Calculated properties

Ir on Zr's site in monoclinic ZrO2 [P21/c] (charge +2, spin 3/2, about C1 symmetry, nucleus: Ir with 6 O at 1.87 to 2.01 Å, part of the defect and with the most spin) was studied in r²SCAN on HSE06 geometries (remark: transition-metal guests' couplings missed their lab check; the orbital term is left out, and may be large; the isotropic part lacks core polarization; in a test radical the isotropic part was over 25% off the all-electron value), where its anisotropic ¹⁹³Ir hyperfine constant b (A∥ = a + 2b) equals 0.95 MHz.
Ir_Sn in rutile tin dioxide (charge +1, spin 1, about D2h symmetry, nucleus: Ir with 6 O at 1.94 to 1.97 Å, part of the defect and with the most spin) was studied in DFT-HSE06 (remark: transition-metal guests' couplings missed their lab check; the orbital term is left out, and may be large; the isotropic part lacks core polarization; in a test radical the isotropic part was over 25% off the all-electron value), where its anisotropic ¹⁹³Ir hyperfine constant b (A∥ = a + 2b) equals 10.8 MHz.